We ran PBEsol on BaCaF2 in R-3m and found that its c44 is 19.61 GPa, its isotropic Poisson ratio (VRH) is 0.310, its aggregate compressional wave velocity VP is 4.301 km/s, its transverse elastic wave velocity in the polycrystal is 2.257 km/s and its θD^el is 255.1 K.

We ran r²SCAN+D3(BJ) on a sheet of RhTeBr in P3m1 (3 layers) and found that its energy of cleavage is 0.40 J/m^2.

When the La2Zr2O5Te2(101) surface in I4/mmm (film thickness 12.2 Å) is calculated with HISS, the E_vac − E_CBM is 1.98 eV.

When Vac_{N}^{0} (next to 2 N, 3 Ti and 3 Zr) in HfZr2TiN4 in P3m1 (32-site supercell, all Δμ = 0 relative to the elemental phases) is calculated with r²SCAN+rVV10, the E_form is 3.47 eV.

We ran MS0 on Vac_{In}^{0} (site 4 of 4) in In4Al4P3As5 in Cm (simulation box of 32 atoms) (remark: doubtful: the moment doesn't fit the electron count, so bands are partly filled on this k-mesh) and found that its net spin magnetic moment per cell is 2.301 Bohr magnetons and its largest local spin magnetic moment μ_spin is 0.333 Bohr magnetons.

When the (010) surface of CsTlCu2Cl4 in I222 (11.9 Å film) is calculated with LDA, the ionization energy is 5.87 eV.

We ran LDA on Na2SnI4 in Cmmm and found that its incompressibility is 19 GPa.

When Vac_{Mo}^{0} (next to 3 S and 3 Se) in WMo3S4Se4 in P-6m2 (36-site supercell, all Δμ = 0 relative to the elemental phases) is calculated with r²SCAN+D3(BJ), the E_form is 6.04 eV.

When Sn4SeSTe2 in Pm is calculated with PBEsol, the aggregate compressional wave velocity VP is 3.080 km/s, the transverse elastic wave velocity in the polycrystal is 1.773 km/s and the θD^el is 192.5 K.

We ran HSE06 on the ordered Hf0.2Ti0.8C(110) surface in I4/m (film thickness 9.8 Å) and found that its N(E) within ~0.2 eV of EF is 0.097 states/eV per atom.

When the Co2PtNi3(010) surface in Amm2 (film thickness 5.1 Å) is calculated with PET-OMat-S (machine-learned potential) (remark: doubtful: the cells may differ in a second way, such as a distortion that only some of them made, so their differences needn't come from the stated change), the E_surf is 2.21 J/m^2.

When Cu_{i}^{0} in LaCu2Zn2 in I4/mmm (25-site supercell, all Δμ = 0 relative to the elemental phases) is calculated with PET-OMat-S (machine-learned potential), the E_form is 0.70 eV.

We ran SevenNet-0 (machine-learned potential) on AgZnGaS3 in Cm and found that its V/N is 21.5 A^3/atom.

When ZnPb3Se4 in Pm-3m is calculated with MACE-MPA-0 (machine-learned potential), the incompressibility is 47 GPa.

When Na2CrO4 in I-42m is calculated with optPBE-vdW, the electron effective mass is 2.97 m_e.

When the (010) surface of NaO in Immm (12.1 Å film) is calculated with HSE06, the calculated band gap is 2.93 eV.

When Zr2Co3Al in P63/mmc is calculated with EAM (force field), the shear modulus (VRH average) is 44.72 GPa, the polycrystalline Young's modulus (Hill) is 121.0 GPa, the c11 is 204.7 GPa, the c12 is 102.2 GPa, the c13 is 101.2 GPa and the c33 is 212.6 GPa.

We ran r²SCAN+rVV10 on In_{Sn} (next to 3 S) in ordered SnS0.5Se0.5 in R3m (site fraction 1/14) and found that its calculated maximum bandgap in the neighbourhood of the Fermi energy is 0.217 eV and its calculated E_LUMO − E_HOMO is 0.000 eV.

When the Hf2WTiC4(11-20) surface in R3m (film thickness 4.7 Å) is calculated with HSE06 (remark: doubtful: it includes the strain energy of another functional's geometry), the E_surf is 3.69 J/m^2.

We ran HSE06 on the (11-20) surface of NaAg2TlSe2 in P-3m1 (6.7 Å film) and found that its E_surf is 0.38 J/m^2.

When Sn_{P} in LaCrP2O8 in P-3 (site fraction 1/6) is calculated with PBEsol+U, the calculated maximum bandgap in the neighbourhood of the Fermi energy is 3.124 eV and the calculated E_LUMO − E_HOMO is 0.000 eV.

When Cd_{Al} in In2AlAs3 in Cm (site fraction 1/5) is calculated with r2SCAN (remark: doubtful), the substitution energy is 1.44 eV.

We ran LDA on Cu_{Pt} (site 2 of 3) in Sr2Pt4Zn3Al in P-4m2 (5% Cu substitution) and found that its N(E) within ~0.4 eV of EF is 0.356 states/eV per atom.

When the (110) surface of RuPdP in F-43m (5.9 Å film) is calculated with optB88-vdW, the N(E) within ~0.2 eV of EF is 0.947 states/eV per atom.

We ran PBEsol on AgCuHgSiS4 in I-4 and found that its c13 is 66.02 GPa, its c33 is 91.01 GPa, its c44 is 30.08 GPa, its isotropic Poisson ratio (VRH) is 0.362, its aggregate compressional wave velocity VP is 4.443 km/s and its transverse elastic wave velocity in the polycrystal is 2.064 km/s.

We ran PBEsol on C_{N}^{0} in Ti6CN2O3 in P-1 (36-site supercell, all Δμ = 0 relative to the elemental phases) (remark: doubtful: it relaxed to a cell whose proportions differ from the given one's by over 8%) and found that its E_form is 1.60 eV.

When the NiAlNO(100) surface in P4/nmm (film thickness 7.1 Å) is calculated with PBEsol, the N(E) within ~0.2 eV of EF is 0.513 states/eV per atom.

We ran r2SCAN on Mn2FePtNi8 in Cm and found that its magnetization M is 1.36 Bohr magnetons per atom.

We ran GAM on the CuIn5(100) surface in I4/mcm (film thickness 10.4 Å) and found that its work function is 3.93 eV.

When Co_{Fe} in Fe2TlS2 in I4/mmm (site fraction 1/10) is calculated with LDA (remark: doubtful: it includes the strain energy of another functional's geometry), the substitution energy is 0.28 eV.

We ran PBEsol on the (110) surface of MgRu2Al3 in P4/mmm (8.7 Å film) and found that its E_surf is 1.87 J/m^2.

We ran r2SCAN on the PbSn2S2Se(110) surface in Cmc21 (film thickness 5.7 Å) and found that its E_vac − E_CBM is 3.09 eV.